DFT results

At the LC-ωPBE-D3(BJ)/SMD//B3LYP-D4 level, Si-Cl cleavage by HF(aq) in SiCl(OH)2-Cl (3 further explicit waters, etchant at 1 mol/L, associative path) (remark: this method missed its lab check; the change with temperature is unreliable) shows a common logarithm of the transition-state theory (TST) rate per bond per second in 1 molar etchant at 80 °C of 4.5.
According to ωB97M-V/C-PCM//B3LYP-D4, the aqueous cleavage of the Si-O bond of Si(CH3)3-OSiH3 (a cluster model of a low-k organosilicate) by H2O2 (keeping its O-O bond) (3 further explicit waters, etchant at 1 mol/L, associative path) (remark: this method missed its lab check; the change with temperature is unreliable) has a common logarithm of the transition-state theory (TST) rate per bond per second in 1 molar etchant at 80 °C of -10.9.
At the r2SCAN-D4/SMD//B3LYP-D4 level, the aqueous cleavage of the Si-N bond of Si(NH2)3-N(CH3)SiH3 (a cluster model of SiCN) by HF (3 further explicit waters, etchant at 1 mol/L, associative path) (remark: this method missed its lab check; the change with temperature is unreliable; probably overstates the barrier, as another protonated group would leave first; ωB97M-V's Si-N barriers are far below those from measured etch rates) shows a common logarithm of the transition-state theory (TST) rate per bond per second in 1 molar etchant at 80 °C of 6.9.
According to LC-ωPBE-D3(BJ)/SMD//B3LYP-D4, HF-induced splitting of Si(OH)2F-OSi(OH)3 (SiO2 model cluster) at its Si–O bond under aqueous conditions (3 further explicit waters, etchant at 1 mol/L, associative path) (remark: this method missed its lab check; the change with temperature is unreliable) has a common logarithm of the transition-state theory (TST) rate per bond per second in 1 molar etchant at 80 °C of 4.5.
At the PBE0-D3(BJ)/SMD//B3LYP-D4 level, aqueous-phase Si–N bond breaking by HF in silicon nitride modeled by the Si(NHSiH3)2F-NHSiH3 cluster (3 further explicit waters, etchant at 1 mol/L, associative path) (remark: this method missed its lab check; the change with temperature is unreliable; ωB97M-V's Si-N barriers are far below those from measured etch rates) shows a common logarithm of the transition-state theory (TST) rate per bond per second in 1 molar etchant at 80 °C of 3.7.
At the LC-ωPBE-D3(BJ)/SMD//B3LYP-D4 level, Si–O bond cleavage in the low-k organosilicate cluster model Si(CH3)(OH)2–OSiH3 by OH⁻ with N(CH3)4⁺ in aqueous solution (3 further explicit waters, etchant at 1 mol/L, its parts already together, associative path) (remark: this method missed its lab check; the change with temperature is unreliable) shows a log10 of the pseudo-first-order Eyring rate constant per bond in s⁻¹ at 80 °C and 1 mol/L preassociated etchant of 2.8.
According to LC-ωPBE-D3(BJ)/SMD//B3LYP-D4, the aqueous cleavage of the Si-O bond of Si(OSiH3)2(SiH3)-OSiH3 (a cluster model of silicon's native oxide) by OH⁻ (3 further explicit waters, etchant at 1 mol/L, associative path) (remark: this method missed its lab check; the change with temperature is unreliable) has a common logarithm of the transition-state theory (TST) rate per bond per second in 1 molar etchant at 80 °C of 3.5.
According to PBE0-D3(BJ)/SMD//B3LYP-D4, the aqueous cleavage of the Si-O bond of Si-OH at a corner of the cube Si8O12, whose other corners bear H (a cluster model of SiO2) by HF (3 further explicit waters, etchant at 1 mol/L, associative path) (remark: this method missed its lab check; the change with temperature is unreliable) has a common logarithm of the transition-state theory (TST) rate per bond per second in 1 molar etchant at 80 °C of 3.6.
At the r2SCAN-D4/SMD//B3LYP-D4 level, the reaction in which HF, acting with the H3O⁺ cation, splits the Sn–O bond of Sn(OH)3–OSi(OH)3 (a cluster model of tin silicate) in water (3 further explicit waters, etchant at 1 mol/L, its parts already together, a path on which the metal first binds the new group) (remark: this method missed its lab check; the change with temperature is unreliable; the metal has fewer neighbors than in many solids, so may react far more easily than its film; the metal may hold too few waters; ωB97M-V's barriers on metals are below measured ones; forms with a further bridge, which can be much lower, were left out) shows a log10 of the pseudo-first-order Eyring rate constant per bond in s⁻¹ at 80 °C and 1 mol/L preassociated etchant of 2.8.
According to r2SCAN-D4/SMD//B3LYP-D4, Ge-H oxidation in Ge(SiH3)3-H (SiGe model cluster) by CH3COOOH(aq) (3 further explicit waters, etchant at 1 mol/L, one-step oxidation) (remark: this method missed its lab check; the change with temperature is unreliable; B3LYP-D4 and ωB97M-V disagree, so the saddle may be misplaced; ωB97M-V's barriers for Ge and SiGe are far above those from measured etch rates) has a common logarithm of the transition-state theory (TST) rate per bond per second in 1 molar etchant at 80 °C of 1.8.
According to r2SCAN-D4/SMD//B3LYP-D4, the Si–O bond-breaking reaction in the etching of SiO2 by aqueous OH⁻ with N(CH3)4⁺, modeled by the SiF3-OSiH3 cluster (3 further explicit waters, etchant at 1 mol/L, its parts already together, associative path) (remark: this method missed its lab check; the change with temperature is unreliable) has a log10 of the pseudo-first-order Eyring rate constant per bond in s⁻¹ at 80 °C and 1 mol/L preassociated etchant of 3.6.
According to r2SCAN-D4/SMD//B3LYP-D4, Ge-F cleavage by HCl(aq) in Ge(OH)3-F (3 further explicit waters, etchant at 1 mol/L, its parts already together, associative path) (remark: this method missed its lab check; the change with temperature is unreliable) has a log10 of the pseudo-first-order Eyring rate constant per bond in s⁻¹ at 80 °C and 1 mol/L preassociated etchant of 7.4.
According to ωB97M-V/C-PCM//B3LYP-D4, the aqueous cleavage of the Sn-O bond of Sn(OH)3-OSn(OH)3 (a cluster model of SnO2) by NH2OH (by its O) (3 further explicit waters, etchant at 1 mol/L, a path on which the metal first binds the new group) (remark: this method missed its lab check; the change with temperature is unreliable; the metal has fewer neighbors than in many solids, so may react far more easily than its film; the metal may hold too few waters; ωB97M-V's barriers on metals are below measured ones; forms with a further bridge, which can be much lower, were left out) has a common logarithm of the transition-state theory (TST) rate per bond per second in 1 molar etchant at 80 °C of 3.0.
According to PBE0-D3(BJ)/SMD//B3LYP-D4, the aqueous cleavage of the Ga-O bond of Ga(OH)2(H2O)-OSn(OH)3 (a cluster model of an oxide of In, Ga, Zn or Sn, such as IGZO or ITO) by HF (3 further explicit waters, etchant at 1 mol/L, a path on which the metal first binds the new group) (remark: this method missed its lab check; the change with temperature is unreliable; the metal has fewer neighbors than in many solids, so may react far more easily than its film; the metal may hold too few waters; ωB97M-V's barriers on metals are below measured ones; forms with a further bridge, which can be much lower, were left out) has a common logarithm of the transition-state theory (TST) rate per bond per second in 1 molar etchant at 80 °C of 6.2.
At the r2SCAN-D4/SMD//B3LYP-D4 level, the aqueous oxidation of the Ge-Ge bond of GeH3-GeH3 (a cluster model of germanium) by peracetic acid (3 further explicit waters, etchant at 1 mol/L, one-step oxidation) (remark: this method missed its lab check; the change with temperature is unreliable; B3LYP-D4 and ωB97M-V disagree, so the saddle may be misplaced; ωB97M-V's barriers for Ge and SiGe are far above those from measured etch rates) shows a common logarithm of the transition-state theory (TST) rate per bond per second in 1 molar etchant at 80 °C of -2.6.
At the LC-ωPBE-D3(BJ)/SMD//B3LYP-D4 level, the aqueous cleavage of the Si-O bond of SiF3-OSi(CH3)3 (a cluster model of a silylated oxide or low-k film) by acid hydrolysis with H3O⁺ (3 further explicit waters, etchant at 1 mol/L, associative path) (remark: this method missed its lab check; the change with temperature is unreliable) shows a common logarithm of the transition-state theory (TST) rate per bond per second in 1 molar etchant at 80 °C of -0.3 and a common logarithm of the transition-state theory (TST) rate per bond per second in 1 molar etchant at 160 °C of 0.2.
According to ωB97M-V/C-PCM//B3LYP-D4, the rupture of the Si–O linkage of SiH3-OH by HF acting together with H3O⁺ in water (3 further explicit waters, etchant at 1 mol/L, its parts already together, associative path) (remark: this method missed its lab check; the change with temperature is unreliable) has a log10 of the pseudo-first-order Eyring rate constant per bond in s⁻¹ at 80 °C and 1 mol/L preassociated etchant of 4.6.
At the PBE0-D3(BJ)/SMD//B3LYP-D4 level, the aqueous reaction Al(OH)2(H2O)-OSi(OH)3 + F⁻ (Al–O cleavage, Al silicate cluster model) (3 further explicit waters, etchant at 1 mol/L, a path on which the metal first binds the new group) (remark: this method missed its lab check; the change with temperature is unreliable; the metal has fewer neighbors than in many solids, so may react far more easily than its film; the metal may hold too few waters; ωB97M-V's barriers on metals are below measured ones; forms with a further bridge, which can be much lower, were left out) shows a common logarithm of the transition-state theory (TST) rate per bond per second in 1 molar etchant at 80 °C of 2.9.
According to ωB97M-V/C-PCM//B3LYP-D4, the Si-N cleavage reaction in silicon nitride wet etching by aqueous OH⁻ (model cluster Si(NH2)2(OH)-NHSiH3) (no further explicit waters, etchant at 1 mol/L, associative path) (remark: this method missed its lab check; the change with temperature is unreliable; with so few waters the separated reactants lie too high, so the etchant seems too reactive; ωB97M-V's Si-N barriers are far below those from measured etch rates) has a common logarithm of the transition-state theory (TST) rate per bond per second in 1 molar etchant at 80 °C of 3.7.
At the PBE0-D3(BJ)/SMD//B3LYP-D4 level, the aqueous cleavage of the Si-N bond of Si(OH)3-NH2 (a cluster model of silicon nitride) by water (6 further explicit waters, in pure water, associative path) (remark: this method missed its lab check; the change with temperature is unreliable; ωB97M-V's Si-N barriers are far below those from measured etch rates) shows a log10 of the Eyring rate constant per bond (s⁻¹) in pure water at 80 °C of 5.4 and a log10 of the Eyring rate constant per bond (s⁻¹) in pure water at 160 °C of 4.9.
At the r2SCAN-D4/SMD//B3LYP-D4 level, the aqueous cleavage of the Si-Sn bond of SiF3-SnH3 (a cluster model of SiGeSn) by HF2⁻ (3 further explicit waters, etchant at 1 mol/L, associative path) (remark: this method missed its lab check; the change with temperature is unreliable; rough, as its top isn't a saddle) shows a common logarithm of the transition-state theory (TST) rate per bond per second in 1 molar etchant at 80 °C of 8.1.
According to PBE0-D3(BJ)/SMD//B3LYP-D4, Si–N bond scission by NH4⁺/HF2⁻ in water for the Si(NH2)3-NHSiH3 cluster model of silicon nitride (3 further explicit waters, etchant at 1 mol/L, its parts already together, associative path) (remark: this method missed its lab check; the change with temperature is unreliable; probably overstates the barrier, as another protonated group would leave first; ωB97M-V's Si-N barriers are far below those from measured etch rates) has a log10 of the pseudo-first-order Eyring rate constant per bond in s⁻¹ at 80 °C and 1 mol/L preassociated etchant of 7.0.
According to PBE0-D3(BJ)/SMD//B3LYP-D4, HF-induced splitting of ScF2(H2O)-OSc(OH)2(H2O) (Sc2O3 model cluster) at its Sc–O bond under aqueous conditions (3 further explicit waters, etchant at 1 mol/L, a path on which the metal first binds the new group) (remark: this method missed its lab check; the change with temperature is unreliable; rough, as its top isn't a saddle; the metal has fewer neighbors than in many solids, so may react far more easily than its film; the metal may hold too few waters; ωB97M-V's barriers on metals are below measured ones; forms with a further bridge, which can be much lower, were left out) has a common logarithm of the transition-state theory (TST) rate per bond per second in 1 molar etchant at 80 °C of 6.6.
According to LC-ωPBE-D3(BJ)/SMD//B3LYP-D4, the aqueous cleavage of the Zn-O bond of Zn(OH)(H2O)2-OSn(OH)3 (a cluster model of an oxide of In, Ga, Zn or Sn, such as IGZO or ITO) by oxalic acid (3 further explicit waters, etchant at 1 mol/L, a path on which the metal first binds the new group) (remark: this method missed its lab check; the change with temperature is unreliable; the vibrations don't confirm a saddle; the metal has fewer neighbors than in many solids, so may react far more easily than its film; the metal may hold too few waters; ωB97M-V's barriers on metals are below measured ones; forms with a further bridge, which can be much lower, were left out) has a common logarithm of the transition-state theory (TST) rate per bond per second in 1 molar etchant at 80 °C of 6.7.